Calculated properties

Crystal & Symmetry & Case & Theory & Remark & Result \\
\hline
AlBP2 & P3m1 & +1.5% uniaxial strain along [1-100], other dimensions held & GGA-PBEsol & - & E_strained − E_unstrained 2.115 meV per atom; stress along the uniaxial loading direction (positive for tension) 2.890 GPa \\
AuIrS2 & R-3m & +1% uniaxial strain along [0001] & PET-OMAD-S+D3(BJ) (machine-learned potential) & - & E_strained − E_unstrained 1.319 meV per atom; stress along the uniaxial loading direction (positive for tension) 2.349 GPa \\
orthorhombic SiC & Imm2 & -1.6% equibiaxial strain in (100) & Tersoff (force field) & doubtful: it relaxed to a cell whose proportions differ from the given one's by over 8% & E_strained − E_unstrained 12.75 meV per atom; half-trace of the in-plane stress tensor (compression negative) -12.30 GPa \\
rhombohedral In7P2As2Sb3 & R3m & -1.2% uniaxial deformation along [0001] & GGA-PBEsol & - & E_strained − E_unstrained 1.080 meV per atom; stress along the uniaxial loading direction (positive for tension) -0.961 GPa \\
tetragonal CsRbCaCl4 & I4mm & +2.4% equibiaxial strain in (001) & PET-OMat-S (machine-learned potential) & - & E_strained − E_unstrained 4.581 meV per atom; half-trace of the in-plane stress tensor (compression negative) 0.814 GPa \\
Ruddlesden-Popper Ba2ZrO4 & I4/mmm & -1.5% biaxial strain in the (001) plane & rVV10 & - & E_strained − E_unstrained 6.027 meV per atom; half-trace of the in-plane stress tensor (compression negative) -3.714 GPa \\
tetragonal MgCd2HgSe4 & I-42m & -1.2% equibiaxial strain in (001) & DFT-LDA & - & E_strained − E_unstrained 1.100 meV per atom; half-trace of the in-plane stress tensor (compression negative) -0.544 GPa \\
InS & Pnnm & -3.6% biaxial strain in the (100) plane & r²SCAN & - & E_strained − E_unstrained 13.64 meV per atom; half-trace of the in-plane stress tensor (compression negative) -2.466 GPa \\
tetragonal HfS & I41md & -2% equibiaxial strain in (001) & r2SCAN+SOC & - & E_strained − E_unstrained 14.56 meV per atom; half-trace of the in-plane stress tensor (compression negative) -7.017 GPa \\
LaY2NC2 & P-3m1 & +1% biaxial strain in the (0001) plane & PET-OMAD-S (machine-learned potential) & - & E_strained − E_unstrained 2.729 meV per atom; half-trace of the in-plane stress tensor (compression negative) 2.647 GPa \\
rhombohedral In3Ga5P2As6 & R3m & [1-100], [0001] shear strain component = +2.4% & r²SCAN & - & E_strained − E_unstrained 1.468 meV per atom; shear stress 0.804 GPa \\
monoclinic Mg4STe3 & Cm & +1% equibiaxial strain in (001) & GGA-PBEsol & - & E_strained − E_unstrained 0.851 meV per atom; half-trace of the in-plane stress tensor (compression negative) 0.448 GPa \\
L12 TiAl3 & - & [110], [001] shear strain component = +1.5% & PET-MAD-S 1.6 (machine-learned potential) & - & E_strained − E_unstrained 0.808 meV per atom; shear stress 1.156 GPa \\
monoclinic K4H2ClBr & P2/m & biaxially strained by +3% in the (001) plane, cell otherwise fixed & PET-OMat-S (machine-learned potential) & - & E_strained − E_unstrained 4.730 meV per atom; half-trace of the in-plane stress tensor (compression negative) 0.831 GPa \\
rhombohedral WTe2 & R3m & -1.5% equibiaxial strain in (0001) & r2SCAN+rVV10 & - & E_strained − E_unstrained 5.948 meV per atom; half-trace of the in-plane stress tensor (compression negative) -2.454 GPa \\
orthorhombic Ca2Co4B4ON & Cmmm & -1.2% uniaxial deformation along [100] & CHGNet 0.3.0 (machine-learned potential) & - & E_strained − E_unstrained 0.659 meV per atom; stress along the uniaxial loading direction (positive for tension) -1.620 GPa \\
trigonal In6As5N & P31m & -1% equibiaxial strain in (10-10) & GGA-PBEsol & - & E_strained − E_unstrained 1.699 meV per atom; half-trace of the in-plane stress tensor (compression negative) -1.102 GPa \\
4H hexagonal Ag & - & -1.2% uniaxial deformation along [11-20] & DFT-LDA & doubtful & E_strained − E_unstrained 0.675 meV per atom \\
monoclinic CdHgZn2Se4 & Cm & +2% uniaxial deformation along [100] & GGA-PBEsol & - & E_strained − E_unstrained 1.742 meV per atom; stress along the uniaxial loading direction (positive for tension) 1.115 GPa \\
monoclinic SnGe3SeTe3 & Pm & -1% equibiaxial strain in (001) & rVV10 & - & E_strained − E_unstrained 1.276 meV per atom; half-trace of the in-plane stress tensor (compression negative) -0.692 GPa \\
rhombohedral InGa6P7 & R3m & -1% equibiaxial strain in (0001) & r2SCAN+rVV10 & - & E_strained − E_unstrained 2.591 meV per atom; half-trace of the in-plane stress tensor (compression negative) -2.027 GPa \\
rutile SnO2 & P42/mnm & +4.5% shear strain between [100] and [001] & rigid-ion Morse (force field) & - & E_strained − E_unstrained 9.476 meV per atom; shear stress 5.628 GPa \\
monoclinic Rb2OsO2F4 & C2/m & [010], [100] shear strain component = +1.5% & SevenNet-l3i5 (machine-learned potential) & - & E_strained − E_unstrained 0.134 meV per atom; shear stress 0.163 GPa \\
trigonal CaMg2P2 & P-3m1 & -3.6% uniaxial deformation along [0001] & r²SCAN & - & E_strained − E_unstrained 8.727 meV per atom; stress along the uniaxial loading direction (positive for tension) -3.554 GPa \\
cubic perovskite BaMoO3 & Pm-3m & +2.4% equibiaxial strain in (001) & GGA-PBEsol & doubtful & E_strained − E_unstrained 15.03 meV per atom \\
MgAl2O4 spinel & Fd-3m & +1.6% uniaxial deformation along [110], cell otherwise fixed & GGA-PBEsol & - & E_strained − E_unstrained 2.396 meV per atom; stress along the uniaxial loading direction (positive for tension) 5.435 GPa \\
K3Na6As2P & Immm & +1.5% biaxial strain in the (010) plane & r²SCAN & - & E_strained − E_unstrained 1.557 meV per atom; half-trace of the in-plane stress tensor (compression negative) 0.674 GPa \\
rhombohedral Hg4ZnSe2Te3 & R3m & biaxially strained by -3% in the (11-20) plane, cell otherwise fixed & r²SCAN & - & E_strained − E_unstrained 19.44 meV per atom; half-trace of the in-plane stress tensor (compression negative) -3.490 GPa \\
trigonal In4P2AsSb & P3m1 & -1% equibiaxial strain in (0001) & DFT-LDA & - & E_strained − E_unstrained 2.188 meV per atom; half-trace of the in-plane stress tensor (compression negative) -1.281 GPa \\
monoclinic Na4AuIBrCl & P2/m & +0.8% uniaxial deformation along [001] & MACE-MPA-0 (machine-learned potential) & - & E_strained − E_unstrained 0.127 meV per atom; stress along the uniaxial loading direction (positive for tension) 0.178 GPa \\
monoclinic Ag2PbBr4 & C2/m & -0.75% equibiaxial strain in (010) & r²SCAN & doubtful: it relaxed to a cell whose proportions differ from the given one's by over 8% & E_strained − E_unstrained 0.303 meV per atom; half-trace of the in-plane stress tensor (compression negative) -0.198 GPa \\
Be2Zn2TeSe3 & Pm & +1% biaxial strain in the (100) plane & r²SCAN & - & E_strained − E_unstrained 1.924 meV per atom; half-trace of the in-plane stress tensor (compression negative) 1.425 GPa \\